## the reaction MoOBr* → MoBr* + O* on Si-terminated Mo3Si(110)
r2SCAN+rVV10//rev-vdW-DF2 results
remark: this method puts whole depositions too far uphill
ΔE of reaction with adsorbates at infinite separation: 0.42 eV

## polar orthorhombic (Pca21) Hf0.5Zr0.5O2 with La on 6.25% of the cation sites, Sc on 6.25% of the cation sites and compensating vacancies on 3.12% of the O sites, stress-free, one quasi-random Hf14Zr14La2Sc2O62 cell, single domain, axis 1 the long one and 3 along the polarization as counted from fluorite
r2SCAN+rVV10 results
remark: not checked against measurements; the polar phase is strongly distorted
33 component of the piezoelectric strain tensor d: -1.1 pm/V
31 component of the piezoelectric strain tensor d: 2.8 pm/V
32 component of the piezoelectric strain tensor d: -3.0 pm/V
15 component of the piezoelectric strain tensor d: 4.3 pm/V
24 component of the piezoelectric strain tensor d: 11.4 pm/V
d33,f (clamped film, along c): -1.32 pm/V

## atomic nitrogen adsorbed on the Al–Ni-terminated (110) surface of NiAl, 1.4 N atoms/nm², most stable site
rev-vdW-DF2 results
remark: this method missed its lab check on pure metals
Ead of N with μ_N = E(NH3) − (3/2) E(H2) (gas-phase molecules, negative if exothermic): 0.46 eV

## orthorhombic Ru2Si (Pnma), freestanding (100) thin film (t = 0.44 nm), 10 atomic layers, both faces Ru-terminated and cut 0.18 Å above the next Si layer
RPBE on rescaled r2SCAN geometries results
remark: this method missed its lab check on elements' work functions
electron work function: 4.36 eV

## Zr(NEtMe)4 adsorbed on bare TiN(100), coverage 0.56 per nm², intact
rev-vdW-DF2 results
remark: the same calculation in r2SCAN+rVV10 missed its lab check
adsorption energy, defined as E(adsorbate/surface) − E(surface) − E(free adsorbate): -2.44 eV

## clean RuAl(110), C atom (bonded to 3 H and N; one of 3 alike) of intact adsorbed AlH3(NMe3), coverage 1.00 per nm²
RPBE ΔSCF on r2SCAN+rVV10 geometries results
remark: not checked against measurements; partly dissociated, with a bond stretched by over 18%; the hole is probably overscreened in this small cell; a charge-transfer final state, so the main line may lie higher
core-level C 1s binding-energy shift (relative to C bonded to 3 H and N in gaseous AlH3(NMe3), after adding the adsorbate-free surface's work function): -0.71 eV

## short-circuited RuO2(101)/P4mm-PbZr0.5Ti0.5O3(001)/RuO2(101) heterostructure with O-terminated RuO2 at both interfaces, 11 cation planes thick, ending in PbO, ordered alloy, rutile RuO2 strained to fit the film, single domain
TASK on r2SCAN+rVV10 geometries results
remark: not checked against measurements; the electrode is strained by up to 5.5%; an interface reacted
normal component of the electric field within the film (negative if directed against the polarisation): -5.0 MV/cm

## *CH2CHCH2 + *O → *CH2CHCH + *OH on Rh(211)
harmonic transition-state theory on rev-vdW-DF2 results
remark: this method missed its lab check on barriers
log10 of the site-normalized forward rate constant in s⁻¹ at unit coverages, 200 °C: -3.1
log10 of the site-normalized forward rate constant in s⁻¹ at unit coverages, 300 °C: -0.5
log10 of the site-normalized forward rate constant in s⁻¹ at unit coverages, 400 °C: 1.4
log10 of the reverse rate coefficient in s⁻¹ per surface site at 300 °C, for unit coverages of the reacting species: 1.1

## gaseous BaCl2⁺, doublet, cation of: barium dichloride
ωB97X-D3(BJ) results
Ba–Cl distance (center to ligand): 2.754 Å
Cl–Ba–Cl interatomic angle: 56 deg

## hexagonal vanadium aluminium carbide (P63/mmc), hydrogen trapped by the carbon vacancy, H next to 6 V
r²SCAN results
H Bader charge: -0.73 e
volume of the H atom's Bader basin: 4.9 Å³

## amorphous gallium zinc oxide with an atomic Ga:Zn ratio of 1:2, Ga atom (bonded to 4 O; 3.74 Å from the defect) at interstitial H (charge -1; as a hydroxyl; nearest metals Zn at 2.4 Å, Ga at 2.4 Å, Zn at 2.4 Å, Zn at 2.7 Å and Zn at 2.7 Å)
r²SCAN results
remark: such values missed their lab check; a learned potential made the glass; metals trap two of the electrons, and in HSE06 such forms are almost never as stable as charge +1
gallium-71 quadrupolar coupling C_Q: -9.2 MHz
asymmetry ηQ of the quadrupole coupling tensor: 0.48

## clean (111) facet of Cu, tris(dimethylamino)silane adsorbed, 0.88 nm² cell
r2SCAN+rVV10 results
adsorption energy for molecular (undissociated) adsorption, negative if favorable: -1.15 eV

## gaseous AlMe(NHMe), name: methyl(methylamido)aluminium
binary-encounter-Bethe (BEB) theory on Hartree-Fock orbitals with an ωB97M-V threshold results
remark: not checked against measurements
peak value of the total electron ionisation cross-section Q_ion: 11.6 Å²
electron energy E_max at peak ionization cross section: 67 eV

## (-111) surface of β-ZrF4, top Zr atom (originally bonded to 6 F) carrying 2 Br (the surface has 2 F fewer), 1.80 nm² cell
r2SCAN+rVV10 results
remark: a state may be metastable
net Bader charge on the Zr atom: 2.66 e
total Bader charge on the ligands: -1.08 e
outward atomic displacement of Zr: 0.13 Å
length of the shortest bond between Zr and a surface atom: 2.06 Å
Nb(Zr–surface), remaining: 4

## gas-phase reaction PMe2Br → PMe2 + Br
a collision-limit estimate on ωB97M-V//PBE0-D3(BJ) results
remark: not checked against measurements
log₁₀ of the upper-bound high-pressure-limit rate coefficient in s⁻¹ at 200 °C: -15.3
log₁₀ of the upper-bound high-pressure-limit rate coefficient in s⁻¹ at 300 °C: -9.7
log₁₀ of the upper-bound high-pressure-limit rate coefficient in s⁻¹ at 400 °C: -5.9

## splitting of GeF3-OSiH3 (model cluster for the oxide of SiGe) at its Ge–O bond with HF2⁻ as the etchant in aqueous medium, 3 further explicit waters, etchant at 1 mol/L, associative path
ωB97M-V/SMD//B3LYP-D4 results
remark: this method missed its lab check
G_rel of the product complex (25 °C, reference: infinitely separated reactants): -93.2 kJ/mol